Computed values

PBEsol on HSE06 geometries run on 4H-SiC [P63mc], Cu on Si's site, 4H polytype, charge +1, spin 1, on the hexagonal site of Si, about C1 symmetry, nucleus: C with 3 Si at 1.88 to 1.90 Å and 1 Cu at 2.02 Å, 3.27 Å from the atom with the most spin finished: isotropic ¹³C hyperfine coupling a = 4.58 MHz, axial ¹³C hyperfine coupling b (A∥ = a + 2b) = 3.57 MHz, net spin on the atom (in its Voronoi cell) = 0.104 electrons